Calculated properties

Formula; System; Theory; Remark; Result
Mg_Ta in a-Ta50Si20N30; mean over sites; PBEsol on r²SCAN geometries; "not checked against measurements; a learned potential made the glass"; E_f of the substitutional defect relative to bulk Mg and bulk Ta 0.90 eV
substitutional P at the Al site 4.1 Å below the Al/Co-terminated CoAl(110) surface; -; RPBE on rescaled rev-vdW-DF2 geometries; the same calculation in rev-vdW-DF2 missed its lab check on pure metals; substitution energy E_sub with PH3 gas minus 3/2 H2 as the P reservoir and solid Al as the Al reservoir 0.69 eV